Simulation summary

Compound  Symmetry  System  Theory  Remark  Result
interstitial O near the SiO2/Al0.25Ga0.75N interfaces on both polar faces  -  2.4 Å into the Al0.25Ga0.75N from interface 2, the N face, (000-1), of Al0.25Ga0.75N against SiO2, bonded to 2 Al + 2 Ga at charge +2, bonded to 2 Al + 1 Ga at charge -2, Fermi level at the VBM of Al0.25Ga0.75N, against O2 molecules  r²SCAN  one site in one model; not checked against measurements  E^f (q = 0) 0.40 eV; E^f (q = -1) 2.59 eV
the aqueous cleavage of the Si-O bond of Si-OH at a corner of the cage Si4O6, whose other corners bear H (a cluster model of SiO2) by OH⁻  -  3 further explicit waters, etchant at 1 mol/L, associative path  ωB97M-V/C-PCM//B3LYP-D4  this method missed its lab check  G_rel of the reactant complex (RC) at 25 °C, with the infinitely separated reactants set to zero -37.4 kJ mol⁻¹; Gibbs activation energy ΔG‡ of TS1 measured from the separate reactants (2 H transfers with formation of the Si-O bond, 25 °C) 24.0 kJ mol⁻¹; ΔG of the first intermediate (adduct) vs. separated reactants at 25 °C -29.1 kJ mol⁻¹; G_rel of TS2 (Si–O forming, 2 × H transfer, 25 °C, zero at isolated reactants) 28.4 kJ mol⁻¹; relative Gibbs energy of the adduct INT2 (25 °C, separated reactants as zero) -12.5 kJ mol⁻¹; Gibbs free energy of TS3 (Si-O bond cleavage) relative to the separated reactants at 25 °C -8.5 kJ mol⁻¹
one additional O atom incorporated in an amorphous W4N matrix  -  single cell, bottleneck of the minimum-barrier percolating pathway, d(W) = 1.93, 1.95, 2.16, 2.19 Å, no zero-point correction  r²SCAN  not checked against measurements; a site's energy may be too low, if the glass itself settled; a most stable site has a host atom moved to another place, and a lower one may have been missed; for H in metallic glasses such barriers are mostly above the measured ones; a learned potential made the glass  activation energy for diffusion 2.15 eV
4H-CSi  P6_3mc  nitrogen-nitrogen pair (N_i–N_C), 4H polytype, charge +1, Cs symmetry, atom: the defect's N nearest to Si, with 4 Si as neighbours  r²SCAN  -  on-site force constant along the stiffest axis (all other atoms fixed) 27.0 eV/Å²; self-force constant along the middle principal axis with the rest of the lattice frozen 19.3 eV/Å²; on-site IFC (softest axis, other atoms fixed) 16.8 eV/Å²
splitting of adsorbed C2H4 into adsorbed CH2CH and one hydrogen adatom on the silicon-terminated (210) face of HfSi (axis lengths b < c < a)  -  -  harmonic transition-state theory on rev-vdW-DF2  this method missed its lab check on barriers  log10 of the forward rate constant in s⁻¹ at 200 °C 5.9; log10 of the forward rate constant in s⁻¹ at 300 °C 6.9; log10 of the forward rate constant in s⁻¹ at 400 °C 7.6; common logarithm of the rate constant of the back reaction in s⁻¹ per site, at 300 °C and unit coverages 5.8; log10 of the reactive sticking coefficient at 300 °C -1.7
bare Nb(110) following iodine adsorption, 3.3 × 10¹⁴ cm⁻² I added  -  reaction I(g) → I(surface), 0.92 nm² surface cell  rev-vdW-DF2//r2SCAN+rVV10  r2SCAN+rVV10 missed its lab check  coverage-averaged reaction energy, 0 → this coverage -4.04 eV
diamond (C)  -  carbon-silicon pair (C_i–Si_C), global-minimum configuration found for each charge state  r²SCAN  -  (1+/0) CTL above the VBM 0.42 eV; linear pressure coefficient of ε(+1/0) − E_VBM 1 meV/GPa; rate of change with pressure of EC − ET for the (+1/0) level 5 meV/GPa
gaseous MgCp(OSiMe3)  -  name: (cyclopentadienyl)(trimethylsiloxo)magnesium  binary-encounter-Bethe (BEB) theory on G0W0 levels//ωB97X-D3(BJ)  not checked against measurements  total EI cross section (10 eV) 0.341 Å²; total EI cross section (12 eV) 1.61 Å²; total EI cross section (15 eV) 4.82 Å²; total EI cross section (20 eV) 11.5 Å²; total EI cross section (30 eV) 20.9 Å²; total EI cross section (50 eV) 28.1 Å²
the second intermediate in the aqueous cleavage of the Si-N bond of SiF3-N(SiH3)2 (a cluster model of silicon nitride) by H3PO4  -  4 further explicit waters, etchant at 1 mol/L, associative path; at this point: adduct  ωB97M-V/SMD//B3LYP-D4  -  Si–N(leaving group) Wiberg bond index 0.46; intrinsic atomic orbital (IAO) charge on the Si center 2.00 e; IAO-derived partial atomic charge on the N being displaced -1.11 e; Si–O Wiberg index for the newly created bond 0.66
amorphous HfO2 film on amorphous Al2O3  -  O atom (bonded to 2 Al at 1.70 to 1.76 Å with an angle of 145°; 4.4 Å from the defect's centre; 5.5 Å into the amorphous Al2O3 from the other interface) at an O vacancy (charge 0; 4.2 Å into the amorphous Al2O3 from the interface) in a stack  HSE06  one small model of the interface  IAO partial charge on O in the ground state -0.92 e
Mn ad-cluster of 4 atoms on Ir(111)  -  most stable configuration found, no reaction with the surface  RPBE  the same calculation in r2SCAN+rVV10 missed its lab check  energy per atom to break the cluster up completely into isolated adatoms on the surface 0.04 eV; energy required to detach a single atom from the cluster onto the bare surface as an isolated adatom 0.02 eV; mean adsorption energy per atom relative to free atoms (positive = exothermic) 3.33 eV; energy cost of dividing into two surface-bound clusters with 2 and 2 atoms 0.20 eV
Cl-covered GaN(0001), θ = 0.75 per top Ga atom  -  one impact of a neutral 25 eV Ar atom, normally incident, offset 0.1 Å from the centre of the widest interatomic gap at the top, straight-line path 0.89 Å from the Ga 0.1 Å below the top and 0.96 Å from the N 0.7 Å below the top, Ts = 0 K, depth positive into the host from its highest atom, negative above  r2SCAN molecular dynamics  one trajectory, not a mean  projectile depth position (t = 40.8 fs) -0.94 Å; projectile depth position (t = 42.7 fs) -0.86 Å; projectile depth position (t = 77.6 fs) -1.25 Å; projectile depth position (t = 116.9 fs) -2.51 Å; projectile depth position (t = 155.8 fs) -3.80 Å; projectile depth position (t = 195.1 fs) -5.15 Å